DFT results

| compound | space group | theory | result |
|---|---|---|---|
| Hf4Rh4Sb3As | P-43m | TASK | theoretical band-gap energy 1.40 eV |
| FeB-type HfSi | #62 | PET-OMat-S (machine-learned potential) | GH 91.76 GPa; aggregate Young's modulus Y (VRH) 228.5 GPa; Poisson's ratio (Hill) 0.245; longitudinal sound speed in the polycrystalline material 5.217 km s⁻¹; polycrystalline transverse sound velocity 3.031 km s⁻¹; Debye temperature from elastic constants 388.1 K |